* Al in Fm-3m, V on Al's site at the intrinsic stacking fault on (111): r2SCAN meta-GGA distance between vanadium and its closest atom, for V on the site nearest the fault plane 2.773 Å, shortest interatomic distance to V at a site far from the fault 2.778 Å, relaxation volume far from the fault -3.1 Å^3